Simulation summary

Formula; Symmetry; Theory; Formation energy [eV atom⁻¹]
TiP3N6; P2_1/c, no. 14; r²SCAN+rVV10; -0.7